Simulation summary

r2SCAN+SOC predicts that tetragonal K$_4$Ca$_4$BiAs$_3$ in I4mm (remark: doubtful: it includes the strain energy of another functional's geometry) has a mixing energy relative to KCaAs and KCaBi in the P4/nmm structure of 8.895 meV/atom.